Computed values

With r2SCAN shifted to the HSE06 gap, we obtain for orthorhombic NpBa2O3N (space group #71) an onset of direct absorption at 1 per μm of 3.27 eV, a calculated onset above band gap of 0.67 eV, an onset of direct absorption at 10 per μm of 4.86 eV, a direct absorption at 589 nm of 0.00 per μm and an efficiency of an ideal solar cell 0.5 μm thick by direct absorption of 2.0 %.
With r2SCAN+rVV10 shifted to the HSE06 gap, we obtain for rhombohedral PmSI (space group #166) (remark: 4f levels left out) an onset of direct absorption at 1 per μm of 3.62 eV, a calculated onset above band gap of 0.34 eV, an onset of direct absorption at 10 per μm of 4.18 eV, a direct absorption at 589 nm of 0.00 per μm and an efficiency of an ideal solar cell 0.5 μm thick by direct absorption of 0.7 %.
With r2SCAN shifted to the HSE06 gap, we obtain for monoclinic SrB2O4 (space group #14) an onset of direct absorption at 1 per μm of 8.35 eV, a calculated onset above band gap of 0.26 eV, an onset of direct absorption at 10 per μm of 8.77 eV, a direct absorption at 589 nm of 0.00 per μm and an efficiency of an ideal solar cell 0.5 μm thick by direct absorption of 0.0 %.
With r2SCAN+rVV10 shifted to the HSE06 gap, we obtain for PbFCl-type CaIF an onset of direct absorption at 1 per μm of 5.48 eV, a calculated onset above band gap of 0.23 eV, an onset of direct absorption at 10 per μm of 5.75 eV, a direct absorption at 589 nm of 0.00 per μm and an efficiency of an ideal solar cell 0.5 μm thick by direct absorption of 0.0 %.
With r2SCAN shifted to the HSE06 gap, we obtain for hexagonal AlRbSiO4 (space group #173) an onset of direct absorption at 1 per μm of 7.89 eV, a calculated onset above band gap of 1.51 eV, an onset of direct absorption at 10 per μm of 8.36 eV, a direct absorption at 589 nm of 0.00 per μm and an efficiency of an ideal solar cell 0.5 μm thick by direct absorption of 0.0 %.
With r2SCAN shifted to the HSE06 gap, we obtain for orthorhombic Na3Am2B3O9 (space group #38) an onset of direct absorption at 1 per μm of 3.39 eV, a calculated onset above band gap of 0.26 eV, an onset of direct absorption at 10 per μm of 5.69 eV, a direct absorption at 589 nm of 0.00 per μm and an efficiency of an ideal solar cell 0.5 μm thick by direct absorption of 1.7 %.
Calculations on orthorhombic Mo2CrTlO8 (space group #62) with r2SCAN+U shifted to the HSE06 gap yield an onset of direct absorption at 1 per μm of 4.27 eV, a calculated onset above band gap of 0.02 eV, an onset of direct absorption at 10 per μm of 4.79 eV, a direct absorption at 589 nm of 0.00 per μm and an efficiency of an ideal solar cell 0.5 μm thick by direct absorption of 0.0 %.
With r2SCAN+rVV10 shifted to the HSE06 gap, we obtain for triclinic C13H19Cl2NO (space group #2) an onset of direct absorption at 1 per μm of 3.95 eV, a calculated onset above band gap of 0.08 eV, an onset of direct absorption at 10 per μm of 4.17 eV, a direct absorption at 589 nm of 0.00 per μm and an efficiency of an ideal solar cell 0.5 μm thick by direct absorption of 0.0 %.